Calculated properties

Q: What does optPBE-vdW give for CdZnIn$_4$O$_8$ (R3m)?
A: The E$_{form}$ is -1.62 eV/atom.

Task: estimate the r²SCAN result for SrZnInSi$_2$ (Imm2).
Answer: density of states N(E) averaged over approximately E$_F$ ± 0.2 eV 0.199 states/eV per atom, direction-averaged Drude plasma frequency 4.875 eV and (ρλ)_avg over directions 23.47 10⁻¹⁶ Ω m²

Q: What does LDA give for CN (Pnnm)?
A: The atomic volume is 6.0 Å³ per atom.

Q: What does HSEsol give for ordered Si$_{0.5}$Sn$_{0.25}$Ge$_{0.25}$ (Cc) (uniaxially strained by -1% along [001])?
A: The softest optical mode frequency at q = 0 (negative if unstable) is 77.99 cm-1.